Computed values

| compound | system | method | remark | infrared band strength per cell, summed over the two in-plane axes [km/mol] |
|---|---|---|---|---|
| (101) surface of α-cristobalite SiO2 with 4.9 Q³ silanols/nm² | band of the Si-O stretch of OH bonded to Si (mixed with the bend of OH bonded to Si; motion of the slab's own bonds; one mode per cell) at the reacting site before the step O-Hf(OMe)3* + H2S → O-Hf(OMe)2(SH)* + MeOH (earlier: Hf(OMe)4 monomer binds at O-H and loses OMe as MeOH), 1.6 nm² cell | DFT (PBEsol) | not checked against measurements; rough, from few k-points | 59 |